pyrite-type MgO2, palladium atom occupying a magnesium lattice site (Pd_Mg), 1 in 16 | r²SCAN+D3(BJ)-ATM | net spin magnetic moment per cell 2 μB | maximum site-projected spin moment 1.299 μB